Computed values

With HSE06 hybrid DFT, we obtain for a defect pair of sulfur replacing oxygen and a hafnium vacancy defect ($\mathrm{S_{O}}$–$\mathrm{v_{Hf}}$) in monoclinic hafnium oxide (charge -1, spin 1/2, on the O site with 3 Hf at a mean 2.08 Å, about C1 symmetry, nucleus: O with 3 Hf at 2.05 to 2.10 Å, 2.76 Å from the atom with the most spin) (remark: this charge is never the stable one) an a$_{iso}$(¹⁷O) of -6.98 MHz, an electron–nuclear dipolar coupling constant T for ¹⁷O (A∥ = A$_{iso}$ + 2T) of -1.93 MHz, an oxygen-17 quadrupole coupling constant (QCC) of 1.53 MHz, an EFG asymmetry parameter η of 0.27, a net spin within the atom's Voronoi cell of 0.013 electrons and a N$_{s}$↑ − N$_{s}$↓ in the atom's PAW sphere of 0.001 electrons.